{"formula": "single tellurium atom adsorbed on a suspended GaTe monolayer", "xc": "HSE06", "remark": "a charge is only barely stable; such values missed their lab check", "(+1/0) thermodynamic transition level above the valence band edge [eV]": 0.06, "(+1/0) thermodynamic transition level below the conduction band edge [eV]": 2.11, "Fermi-level position of the +1/0 charge-state transition, with the vacuum level as zero [eV]": -5.67}
{"formula": "C-on-Se substitutional defect in suspended monolayer 2H-WSe2 subjected to 4% equibiaxial tension", "xc": "rev-vdW-DF2", "remark": "such values missed their lab check", "(0/-1) thermodynamic transition level above the valence band edge [eV]": 1.15, "(0/-1) thermodynamic transition level below the conduction band edge [eV]": -0.06, "Fermi-level position of the 0/-1 charge-state transition, with the vacuum level as zero [eV]": -4.27}
{"formula": "ferroelectric LiTaO3", "case": "P_{i} defect", "xc": "r2SCAN with HSE06 band edges", "remark": "a lower state may be missing; an unsure finite-size correction; the host's gap is unsure", "(+5/+3) thermodynamic transition level above the valence band edge [eV]": 3.50, "(+5/+3) thermodynamic transition level below the conduction band edge [eV]": 1.94}
{"formula": "diamond cubic Si", "sg": "Fd-3m", "case": "F_{i} defect", "xc": "DD-RSH-CAM", "remark": "a lower state may be missing; this method missed its lab check", "(+1/-1) thermodynamic transition level above the valence band edge [eV]": 0.84, "(+1/-1) thermodynamic transition level below the conduction band edge [eV]": 0.24}
{"formula": "hexagonal La2O3", "sg": "P-3m1", "case": "B_{O} defect, on the 1a site with 6 La + 6 O neighbours at a mean 2.94 Å", "xc": "HSE06", "remark": "r2SCAN misplaces the host's 4f levels; the host's gap may be too narrow", "(-2/-3) thermodynamic transition level above the valence band edge [eV]": 4.69, "(-2/-3) thermodynamic transition level below the conduction band edge [eV]": 0.58}
{"formula": "zinc-blende Ge0.5Si0.5", "case": "Na_{i} defect", "xc": "r2SCAN with HSE06 band edges + a hydrogenic model with r2SCAN's band mass", "remark": "a lower state may be missing", "(+1/0) thermodynamic transition level above the valence band edge [eV]": 1.07, "(+1/0) thermodynamic transition level below the conduction band edge [eV]": 0.02}
{"formula": "beta-Si3N4", "case": "Sb_{Si} defect, net spin 0 μB at charge +1 and 1 μB at charge 0", "xc": "r2SCAN", "remark": "one charge is never the lowest (negative U); this method missed its lab check", "(+1/0) thermodynamic transition level above the valence band edge [eV]": 2.69, "(+1/0) thermodynamic transition level below the conduction band edge [eV]": 2.30}
{"formula": "alpha-Al2O3", "sg": "R-3c", "case": "Se on O's site, net spin 1 μB at charge +1 and 0 μB at charge 0", "xc": "r2SCAN", "remark": "one charge is never the lowest (negative U); this method missed its lab check", "(+1/0) thermodynamic transition level above the valence band edge [eV]": 1.65, "(+1/0) thermodynamic transition level below the conduction band edge [eV]": 5.50}